Computed values

Within r2SCAN, W3Fe4Ga in #47 is found to have a bulk modulus K of 201 GPa. Within PET-MAD-S 1.6 (machine-learned potential), ordered Mg0.5Cd0.5Se0.25Te0.75 in #6 is found to have a bulk modulus K of 39 GPa. La3Pt2Si4 in #12 was studied in PET-OMat-S (machine-learned potential), where its bulk modulus K equals 93 GPa. Co4PdPt4Ni4 in I4/m was studied in EAM (force field), where its bulk modulus K equals 203 GPa.